DFT results

[rev-vdW-DF2] conversion of adsorbed cyclic C(CH)CCCHCH into adsorbed CHC(C)CHCHC on Ni2Al3(10-11) with Al termination (remark: the saddle has no imaginary mode on a rigid slab; the barrier may be too low, as DFT didn't follow the whole path): C–C separation in the transition state of the bond undergoing scission = 2.45 Å, total net Bader charge of the adsorbed species in the TS geometry = -4.26 e, zero-point energy contribution to the forward activation barrier = -0.06 eV